Simulation summary

formula & space group & case & method & remark & result & experiment \\
\hline
C15 ZrMo$_2$ & - & +2.4% biaxial strain parallel to (001), zero out-of-plane strain & EAM (force field) & - & energy relative to the unstrained cell 32.79 meV/atom; mean in-plane stress, positive in tension 11.54 GPa & - \\
fcc calcium metal & Fm$\bar{3}$m, no. 225 & applied [001]–[110] shear of +1.5% & vdW-DF & - & density of states within about 0.2 eV of the Fermi level 1.200 states/eV per atom; Drude plasma energy (mean over directions) 4.419 eV; resistivity times mean free path, ρλ (mean over directions) 12.00 10⁻¹⁶ Ω m²; energy relative to the unstrained cell 0.532 meV/atom; shear stress 0.271 GPa & - \\
hexagonal trilithium phosphide & - & - & rSCAN & - & theoretical smallest direct gap 2.515 eV & - \\
beta-tin monotelluride & - & - & PBE & doubtful: the gap is so narrow that the bands may be crossed or inverted & theoretical smallest direct gap 0.022 eV & band gap 0.3 eV (NaCl type) \\